## FeZn (space group P4/nmm), (001) face
r²SCAN results
surface energy σ: 1.3 J m-2

## Cu2CdSiS4 (space group I-42m)
r2SCAN+rVV10 results
calculated E_gap: 1.4 eV
experiment: Cu2CdSiS4 (orthorhombic, Pmn21): band gap 2.45 eV

## BeSe (space group Pmmn)
r²SCAN results
ΔEf: -0.9 eV/atom

## BaAc4P4S (space group I4/m)
r²SCAN results
net magnetization: 0.0 μB/atom

## ThMo6Se8 (space group R-3), (01-12) face
r²SCAN results
surface energy σ: 0.7 J m-2

## Ba2ZrNbO6 (space group R-3m)
r²SCAN results
V/N: 15 Å3/atom

## Cu3HgTi24Se48I (space group Pm), (001) face
r2SCAN+rVV10 results
surface energy σ: 0.1 J m-2

## Mg2WO6 (space group C2/c)
r2SCAN+U results
ΔEf: -2.2 eV/atom

## Hf9ZrInGa3C6Sb (space group P3m1)
r²SCAN results
E_compound − E_competing phases: 60 meV atom⁻¹
E_coh: 6.66 eV/atom
DOS at EF: 0.27 per eV per atom

## Pt2GeSb (space group Pmmn)
r²SCAN results
density: 12.76 g cm⁻³
E_coh: 4.86 eV/atom
DOS at EF: 0.462 per eV per atom

## LaTaO4 (space group C2/c), (010) surface, against: GaN
band alignment (HSE06, as a correction to r2SCAN) results
ΔEc relative to GaN (HSE06): 0.98 eV
hole barrier height Φh from GaN (HSE06): 1.51 eV
HSE06 limiting barrier height from GaN at the most stable surface: 0.98 eV

## Cs5AsSe4 (space group P21)
HSE06+D3 results
V/N: 38 Å3/atom